According to HSE, C on Al's site next to interstitial O in α-Al2O3 in R-3c (charge +2, spin 1/2, about C1 symmetry, nucleus: C with 4 O at 1.37 to 1.41 Å, part of the defect, 2.83 Å from the atom with the most spin) has an isotropic ¹³C hyperfine coupling a of -3.06 MHz, an axial ¹³C hyperfine coupling b (A∥ = a + 2b) of 0.99 MHz, a net spin on the atom (in its Voronoi cell) of 0.001 electrons and a net p spin on the atom (in its PAW sphere) of 0.001 electrons.
At the r2SCAN+rVV10 level, the reaction SiHCl3(g) → SiHCl2* + Cl* (dissociative adsorption; the two halves go to the two atoms of one dimer) at whichever two nearby dimer atoms give the lowest path (bare Si and bare Si) on clean Si(001)-(2×1) surface, ε_xx = ε_yy = −1.5% (surface cell area 2.29 nm²) (remark: this method missed its lab check on barriers) shows an activation barrier (from the adsorbed state) of 0.16 eV, a transition-state energy (relative to the separated reactants) of -0.24 eV, a reverse barrier of 2.18 eV and an overall barrier (largest rise from any state to a later one) of 0.16 eV.
At the r2SCAN+rVV10//rev-vdW-DF2 level, the reaction AlH(EtCp)* → AlH* + (EtCp)* on Al-terminated RuAl(100) (remark: the same calculation in rev-vdW-DF2 missed its lab check; DFT didn't follow the whole path) shows an activation barrier from the adsorbed reactant of 0.63 eV.
At the RPBE//rev-vdW-DF2 level, the reaction Ru(chd)* + O* → Ru(cyclo[CH2CHCHCHCHCH])* + OH* on Ru(10-11) (chd: 1,3-cyclohexadiene) shows an activation barrier from the separately adsorbed reactants of 1.01 eV.
At the transition-state theory on ωB97M-V//r2SCAN+rVV10 level, PH3 adsorbed on dehydrated amorphous SiO2 with 1.4 free OH groups per nm² and strained, exposed Si atoms (1.45 nm² surface unit cell) (remark: not checked against measurements; one patch of a glass that a learned potential made; the slab has a lower form) shows a Arrhenius activation energy of molecular desorption (250 °C) of 0.42 eV, a log10 of the rate constant of molecular desorption in s⁻¹ (150 °C) of 10.5, a log10 of the rate constant of molecular desorption in s⁻¹ (250 °C) of 11.5, a log10 of the rate constant of molecular desorption in s⁻¹ (350 °C) of 12.2 and a log10 of the rate constant of molecular desorption in s⁻¹ (450 °C) of 12.6.
At the scalar-relativistic Hartree-Fock level, the Cr–Rb pair (neutral atoms, isolated) (collision: head-on, energy: CM frame, electronic state: lowest found) (remark: not checked against measurements) shows a distance of closest approach (at 1 eV) of 2.624 Å, a distance of closest approach (at 3 eV) of 2.147 Å, a distance of closest approach (at 10 eV) of 1.718 Å, a distance of closest approach (at 30 eV) of 1.388 Å, a distance of closest approach (at 100 eV) of 1.065 Å and a distance of closest approach (at 300 eV) of 0.813 Å.
At the r²SCAN level, Sc on Ge's site in zinc-blende GeSi in F-43m shows a unpaired electrons (charge 0) of 1, a unpaired electrons (charge -1) of 0.0 and a local moment on the Sc atom (charge 0, in its PAW sphere) of 0.18 μB.
According to RPBE ΔSCF on r2SCAN+rVV10 geometries, a Cl atom (bonded to Mo, and to Al of the surface; one of 4 alike) of intact adsorbed MoCl5 on clean NiAl(110) slab (adsorption density 1.08 nm⁻²) (remark: not checked against measurements; may be in another magnetic state) has a core-level Cl 2p3/2 binding-energy shift (relative to Cl bonded to H in gaseous HCl, after adding the adsorbate-free surface's work function) of -4.70 eV.